* SrF2 [P4/nmm]: r²SCAN formation energy per atom -4.16 eV/atom [experiment: SrF2 (Fm-3m): formation enthalpy = -1216.3 kJ/mol (298 K)]